r²SCAN predicts that Li6Np2O7 in P-1 has an energy above hull (E$_{hull}$) of 32 meV per atom, an atomization energy per atom of 5.17 eV/atom, a D$_{calc}$ of 5.65 g/cc and a formation energy E$_f$ calculated with spin–orbit coupling (SOC) of -2.633 eV/atom.

r²SCAN gives rhombohedral Hf$_3$NiS$_6$ in R$\bar{3}$ an abs(m$_{spin}$) on Ni (SOC) of 0.71 μB.

HSE predicts that orthorhombic Na$_2$NpO$_7$Te in Ama2 has a highest Np on-site moment magnitude within atom-centered spheres of 0.85 μB.

r²SCAN gives ReB2-type B$_2$Mn in P6$_3$/mmc (remark: With all its spins parallel, the crystal lies 11 meV per spin above this order in r2SCAN, which is far less than in the model. So its spins don't follow the model, and none of these values can be relied on) a mean local plus induced spin moment per Mn atom of 0.45 μB.